Formula	Space group	Theory	Lowest zone-centre optic mode frequency (negative when imaginary) [cm⁻¹]
SnAuCa4N2	Amm2	DFT (PBEsol)	55.73